Computed values

Formula  Symmetry  Functional  Remark  YAl–NiAl mixing energy (Pm-3m endmembers as reference) [meV atom⁻¹]
YNiAl2  P4/mmm  WC  doubtful: it includes the strain energy of another functional's geometry  235.4